Computed values

At the mBEEF level, V$_4$GaGe (P4/mmm) shows a density of states N(E) averaged over approximately E$_F$ ± 0.2 eV of 0.676 states/eV per atom.
According to rSCAN, Ni$_3$CuSn$_2$ (P6/mmm) (remark: doubtful: it includes the strain energy of another functional's geometry) has an enthalpy of formation of 0.0 eV per atom.
At the DFT (PBEsol) level, FeSi-type PdAl (-1% isotropic strain within the (001) plane) shows a calculated electronic band gap of 0.0 eV.
At the PET-OMAD-S (machine-learned potential) level, Ag$_2$HgGeS$_2$Te$_2$ (Fmm2) shows a lowest ω$_{opt}$(Γ) (< 0 if imaginary) of 12.54 1/cm.
At the DFT (PBEsol) level, ordered PbS$_{0.2}$Se$_{0.6}$Te$_{0.2}$ (R3m) (remark: without LO-TO splitting) shows a highest-frequency Γ mode without LO–TO splitting of 198 1/cm.
At the PET-OMat-S+D3(BJ) (machine-learned potential) level, SrThBr6 (R-3) (+2% biaxial strain in the (0001) plane) shows a volume of 37 Å³ per atom.
At the HSE06 hybrid DFT level, CsK3Ag2As2 (Pm) shows a CBM effective mass of 0.28 m_e.
According to PET-OMat-S (machine-learned potential), Y$_2$RuFeZn (Imm2) has a lowest ω$_{opt}$(Γ) (< 0 if imaginary) of 108.6 1/cm.
At the vdW-DF2 level, BeZnB (F-43m) shows a bulk elastic modulus of 117 GPa.
According to r2SCAN meta-GGA, ZrSiNbN$_3$ (P3m1) (remark: without LO-TO splitting) has a highest-frequency Γ mode without LO–TO splitting of 731 1/cm.
At the OFR2 level, W$_6$PbGe$_2$P$_3$ (Cmm2) shows a volume of 16 Å³ per atom.
According to PBEsol+DMFT, FeGa$_2$Si (P6$_3$/mmc) has a maximum long-time d-shell magnetic moment in the paramagnetic phase of 0.164 Bohr magnetons, a largest instantaneous d-shell magnetic moment of 1.654 Bohr magnetons and a mass enhancement m*/m of 1.176.